First-principles data

Q: What does r2SCAN give for orthorhombic AlZnIr2Y2 in Ibam?
A: The elastic constant C11 is 154 GPa, the elastic constant C12 is 103 GPa, the elastic constant C13 is 95.2 GPa, the elastic constant C22 is 162 GPa, the elastic constant C23 is 103 GPa and the elastic constant C33 is 153 GPa.

Q: What does r2SCAN give for tetragonal Mo2Ta in I4/mmm?
A: The elastic constant C11 is 454 GPa, the elastic constant C12 is 153 GPa, the elastic constant C13 is 159 GPa, the elastic constant C33 is 430 GPa, the elastic constant C44 is 102 GPa and the elastic constant C66 is 96.7 GPa.

Task: estimate the r2SCAN result for monoclinic Ga2Zn4Mg3 in C2/m.
Answer: elastic constant C46 -11.9 GPa

Q: What does r2SCAN+rVV10 give for triclinic C11H13CuN5O4 in P-1?
A: The elastic constant C44 is 14.3 GPa, the elastic constant C55 is 13.0 GPa, the elastic constant C66 is 12.3 GPa, the elastic constant C14 is 2.0 GPa, the elastic constant C15 is 10.2 GPa and the elastic constant C16 is 8.4 GPa.

Q: What does r2SCAN give for inverse spinel Ga2CuO4 in Imma?
A: The elastic constant C11 is 354 GPa, the elastic constant C12 is 108 GPa, the elastic constant C13 is 155 GPa, the elastic constant C22 is 372 GPa, the elastic constant C23 is 153 GPa and the elastic constant C33 is 247 GPa.

Q: What does r2SCAN give for hexagonal W4Zr9B in P6_3/mmc?
A: The elastic constant C11 is 207 GPa, the elastic constant C12 is 112 GPa, the elastic constant C13 is 102 GPa, the elastic constant C33 is 240 GPa and the elastic constant C44 is 58.2 GPa.

Q: What does r2SCAN give for Y3ScRu8 in R3m?
A: The elastic constant C11 is 226 GPa, the elastic constant C12 is 153 GPa, the elastic constant C13 is 139 GPa, the elastic constant C33 is 239 GPa, the elastic constant C44 is 26.1 GPa and the elastic constant C14 is -16.7 GPa.

Q: What does r2SCAN+U give for triclinic Ni15O28 in P1?
A: The elastic constant C45 is -53.2 GPa, the elastic constant C46 is -3.9 GPa and the elastic constant C56 is -1.6 GPa.

Task: estimate the r2SCAN result for hexagonal Hg2Er in P6/mmm.
Answer: elastic constant C11 151 GPa, elastic constant C12 74.1 GPa, elastic constant C13 44.1 GPa, elastic constant C33 98.0 GPa and elastic constant C44 27.5 GPa

Q: What does r2SCAN give for orthorhombic TiInMnS3 in Cmcm?
A: The elastic constant C44 is 22.8 GPa, the elastic constant C55 is 36.4 GPa and the elastic constant C66 is 22.9 GPa.

Task: estimate the r2SCAN+rVV10 result for rhombohedral Ga2Mg3Se6 in R3.
Answer: elastic constant C15 0.4 GPa

Q: What does r2SCAN give for TiMnPt2Ga2 in P-3m1?
A: The elastic constant C11 is 286 GPa, the elastic constant C12 is 147 GPa, the elastic constant C13 is 93.6 GPa, the elastic constant C33 is 208 GPa, the elastic constant C44 is 40.2 GPa and the elastic constant C14 is 11.6 GPa.

Task: estimate the r2SCAN+U result for KCeF4 in Pnma.
Answer: elastic constant C44 22.2 GPa, elastic constant C55 29.6 GPa and elastic constant C66 33.3 GPa

Q: What does r2SCAN give for Ni14GaSn in P4/mmm?
A: The elastic constant C11 is 341 GPa, the elastic constant C12 is 97.9 GPa, the elastic constant C13 is 167 GPa, the elastic constant C33 is 272 GPa, the elastic constant C44 is 119 GPa and the elastic constant C66 is 60.5 GPa.

Q: What does r2SCAN give for hexagonal SnBa3 in P6_3/m?
A: The elastic constant C11 is 13.9 GPa, the elastic constant C12 is 5.3 GPa, the elastic constant C13 is 14.1 GPa, the elastic constant C33 is 32.6 GPa and the elastic constant C44 is 14.4 GPa.

Task: estimate the r2SCAN+rVV10 result for YbAuBi in P63mc.
Answer: elastic constant C11 100 GPa, elastic constant C12 82.5 GPa, elastic constant C13 41.0 GPa, elastic constant C33 71.2 GPa and elastic constant C44 32.7 GPa

Task: estimate the r2SCAN result for 3R-ScAgO2.
Answer: elastic constant C11 217 GPa, elastic constant C12 69.2 GPa, elastic constant C13 84.1 GPa, elastic constant C33 355 GPa, elastic constant C44 11.3 GPa and elastic constant C14 -0.2 GPa

Task: estimate the r2SCAN result for monoclinic Sc2Se3 in C2/c.
Answer: elastic constant C11 83.3 GPa, elastic constant C12 27.6 GPa, elastic constant C13 29.0 GPa, elastic constant C22 111 GPa, elastic constant C23 39.4 GPa and elastic constant C33 114 GPa

Q: What does r2SCAN+rVV10 give for monoclinic Ga3Cu3Te4Se2 in Cc?
A: The elastic constant C11 is 115 GPa, the elastic constant C12 is 35.4 GPa, the elastic constant C13 is 35.7 GPa, the elastic constant C22 is 108 GPa, the elastic constant C23 is 42.1 GPa and the elastic constant C33 is 107 GPa.

Task: estimate the r2SCAN+rVV10 result for BaCuAsS4 in I-4.
Answer: elastic constant C11 60.1 GPa, elastic constant C12 19.9 GPa, elastic constant C13 27.5 GPa, elastic constant C33 34.8 GPa, elastic constant C44 13.0 GPa and elastic constant C66 17.1 GPa

Task: estimate the r2SCAN result for monoclinic Ga5Y4Si2 in P2/m.
Answer: elastic constant C11 117 GPa, elastic constant C12 64.8 GPa, elastic constant C13 46.6 GPa, elastic constant C22 129 GPa, elastic constant C23 54.6 GPa and elastic constant C33 146 GPa

Q: What does r2SCAN give for TiTaB4 in Immm?
A: The elastic constant C11 is 667 GPa, the elastic constant C12 is 100 GPa, the elastic constant C13 is 153 GPa, the elastic constant C22 is 664 GPa, the elastic constant C23 is 156 GPa and the elastic constant C33 is 484 GPa.

Task: estimate the r2SCAN result for tetragonal SnNi4Ca2As3 in P-4m2.
Answer: elastic constant C11 154 GPa, elastic constant C12 63.7 GPa, elastic constant C13 87.7 GPa, elastic constant C33 158 GPa, elastic constant C44 42.4 GPa and elastic constant C66 39.0 GPa

Q: What does r2SCAN give for monoclinic Pt6Si5 in P2_1/m?
A: The elastic constant C11 is 298 GPa, the elastic constant C12 is 164 GPa, the elastic constant C13 is 137 GPa, the elastic constant C22 is 254 GPa, the elastic constant C23 is 135 GPa and the elastic constant C33 is 369 GPa.

Q: What does r2SCAN give for monoclinic PdTl2Rb2O6 in C2/m?
A: The elastic constant C46 is 5.2 GPa.

Q: What does r2SCAN give for triclinic VCu2BiO6 in P-1?
A: The elastic constant C24 is -28.1 GPa, the elastic constant C25 is 0.4 GPa, the elastic constant C26 is -0.4 GPa, the elastic constant C34 is -33.8 GPa, the elastic constant C35 is -2.3 GPa and the elastic constant C36 is 0.5 GPa.

Q: What does r2SCAN give for monoclinic Zn11MgY in C2/m?
A: The elastic constant C46 is -0.7 GPa.

Q: What does r2SCAN+rVV10 give for rhombohedral SmRbSe2 in R-3m?
A: The elastic constant C11 is 77.8 GPa, the elastic constant C12 is 21.1 GPa, the elastic constant C13 is 24.2 GPa, the elastic constant C33 is 66.9 GPa, the elastic constant C44 is 26.5 GPa and the elastic constant C14 is 10.7 GPa.

Task: estimate the r2SCAN result for monoclinic NiZr2Ge in P2_1/m.
Answer: elastic constant C44 93.6 GPa, elastic constant C55 65.0 GPa, elastic constant C66 87.0 GPa, elastic constant C15 1.2 GPa, elastic constant C25 -9.0 GPa and elastic constant C35 14.2 GPa

Q: What does r2SCAN give for tetragonal Ag2NdGe2 in I4/mmm?
A: The elastic constant C11 is 149 GPa, the elastic constant C12 is 55.0 GPa, the elastic constant C13 is 66.4 GPa, the elastic constant C33 is 144 GPa, the elastic constant C44 is 57.5 GPa and the elastic constant C66 is 42.1 GPa.

Task: estimate the r2SCAN result for monoclinic YbP5 in P2_1/m.
Answer: elastic constant C44 31.1 GPa, elastic constant C55 39.7 GPa, elastic constant C66 33.6 GPa, elastic constant C15 -21.7 GPa, elastic constant C25 1.1 GPa and elastic constant C35 -16.3 GPa

Task: estimate the r2SCAN result for tetragonal In5TiSc4 in P4/mmm.
Answer: elastic constant C11 125 GPa, elastic constant C12 49.6 GPa, elastic constant C13 52.0 GPa, elastic constant C33 130 GPa, elastic constant C44 64.3 GPa and elastic constant C66 47.5 GPa